Simulation summary

crystal & system & method & remark & ⁶⁷Zn C_Q [MHz] \\
\hline
amorphous InGaZnO4 (cooled at 3 K/ps) & Zn atom (bonded to 4 O; 3.97 Å from the defect) at interstitial H (charge -1; as a hydroxyl; nearest metals Ga at 2.6 Å, Ga at 2.6 Å, Zn at 3.1 Å, Zn at 3.1 Å and Zn at 3.2 Å) & HSE06 on r2SCAN geometries & such values missed their lab check; a learned potential made the glass; metals trap two of the electrons, and in HSE06 such forms are almost never as stable as charge +1; includes a lasting rearrangement of the glass & 29.9 \\